MgCdHg2Te4 (magnesium cadmium mercury telluride) [R3m, no. 160], (11-20) slab, 9.2 Å thick film
functional: HSE06
surface energy σ: 0.20 J/m^2

Nb2MoS6 (niobium molybdenum sulfide), nanosheet
functional: WC
remark: doubtful: it includes the strain energy of another functional's geometry
heat of formation: -1.05 eV atom⁻¹

Au3In2Sb (gold indium antimonide) [Cmcm, no. 63]
functional: rev-vdW-DF2
computed band gap Eg: 0.00 eV

CeNi2P2 (cerium nickel phosphide) [I4/mmm, no. 139], (100) slab, 7.8 Å thick film
functional: PBEsol+SOC
magnetic moment: 0.08 μ_B/atom